Compound & Case & Functional & Remark & Result \\
\hline
2,2,6,6-tetramethyl-3,5-heptanedione (enol) adsorbed on hydroxylated monoclinic ZrO2(-111), with 4.5 bridging OH per nm² & non-dissociative adsorption, θ = 0.56 nm⁻² & HSE06-D3//r²SCAN+rVV10 & not checked against measurements; at best metastable, as a reacted form is lower in r2SCAN+rVV10 & electronic adsorption energy ΔE_ads, exothermic negative -1.44 eV \\
Si₂Cl₆ adsorbate on the clean (110) surface of tungsten & non-dissociative adsorption, θ = 0.88 nm⁻² & vdW-DF2 & the same calculation in r2SCAN+rVV10 missed its lab check; at best metastable, as a reacted form is lower in r2SCAN+rVV10 & electronic adsorption energy ΔE_ads, exothermic negative -0.47 eV \\
MeCpH adsorbed on Ru(0001) & MeCpH: 1-methylcyclopentadiene & RPBE//rev-vdW-DF2 & the same calculation in rev-vdW-DF2 missed its lab check & adsorbate binding energy (negative = attractive) -0.67 eV; formation energy w.r.t. CH₄(g) + H₂(g) 6.46 eV \\
atomic O adsorbed on fluorinated wurtzite ZnO(0001), with 5.6 bridging F per nm² & coverage 0.92 per nm² & RPBE-D3//r²SCAN+rVV10 & not checked against measurements; the slab has an unscreened polarization field; a bond of the surface opens & electronic adsorption energy ΔE_ads, exothermic negative -1.79 eV; adsorption energy relative to ½ O₂ 1.10 eV \\
HF adsorbed on the amorphous Ta₂O₅ surface carrying 4.7 OH per square nanometre & non-dissociative adsorption, θ = 0.79 nm⁻² & ωB97M-V//r²SCAN+rVV10 & not checked against measurements; one small patch, and a learned potential made the glass; the surface is metastable, as it has a lower form & electronic adsorption energy ΔE_ads, exothermic negative -0.81 eV \\
SiF₄ on Si-precovered Mo(110) (14.3 Si/nm²) & lateral cell area: 1.12 nm² & r²SCAN+rVV10//rev-vdW-DF2 & the same calculation in rev-vdW-DF2 missed its lab check on clean surfaces & adsorbate binding energy (negative = attractive) -0.26 eV; adsorption energy relative to that on the clean surface (positive = destabilized) 0.06 eV \\
O₃ on hydroxylated hexagonal La₂O₃(0001) at 10.0 OH nm⁻² & non-dissociative adsorption, θ = 0.83 nm⁻² & ωB97M-V//r²SCAN+rVV10 & not checked against measurements; one of several forms of this termination; the surface is metastable, as it has a lower form & electronic adsorption energy ΔE_ads, exothermic negative -1.29 eV \\
acetic acid adsorbed on GaN(0001), with NH2 on three in four of the top Ga atoms and NH3 on the rest & coverage 0.95 per nm², intact & ωB97M-V//r²SCAN+rVV10 & not checked against measurements; the slab has an unscreened polarization field; at best metastable, as a reacted form is lower in r2SCAN+rVV10 & electronic adsorption energy ΔE_ads, exothermic negative -0.57 eV \\
IrH(PF3)4 adsorbed on Al/Ir-terminated IrAl(110) & - & r²SCAN+rVV10//rev-vdW-DF2 & the same calculation in rev-vdW-DF2 missed its lab check & adsorbate binding energy (negative = attractive) -0.71 eV; formation energy ΔE_f with respect to solid iridium and gaseous HF, PH₃ and H₂ -9.34 eV \\
COS adsorbate on a fluorinated m-HfO₂(1̄11) slab, 18.3 F atoms/nm² & non-dissociative adsorption, θ = 0.76 nm⁻² & r²SCAN+rVV10 & not checked against measurements; the surface is metastable, as it has a lower form; a bond of the surface opens & electronic adsorption energy ΔE_ads, exothermic negative -0.45 eV \\
Ta(NMe2)5 adsorbed on Si(111), with one H on each top Si atom & non-dissociative adsorption, θ = 0.87 nm⁻² & ωB97M-V//r²SCAN+rVV10 & not checked against measurements & electronic adsorption energy ΔE_ads, exothermic negative -0.73 eV \\
surface-bound MoO₂Br on silicon-terminated Mo₃Si(110) & - & optB88-vdW//rev-vdW-DF2 & the same calculation in rev-vdW-DF2 missed its lab check & adsorbate binding energy (negative = attractive) -4.36 eV; formation energy ΔE_f with respect to solid molybdenum and gaseous HBr, H₂O and H₂ -2.96 eV \\